Computed values

At the PBEsol ΔSCF on r2SCAN+rVV10 geometries level, a surface Al atom (bonded to 4 O, and to O of the adsorbate; 2.4 Å below the adsorbate-free surface's top heavy atom) beside reacted CO2 (turned into CHO3 (with OH from the slab, on Al)) on OH-terminated amorphous Al<sub>2</sub>O<sub>3</sub> (7.2 OH nm⁻²) (coverage 0.90 per nm²) (remark: one small patch, and a learned potential made the glass; the surface is metastable, as it has a lower form; other products may be lower) shows a ΔE<sub>B</sub>(Al 2p3/2) relative to the substrate line of 1.07 eV.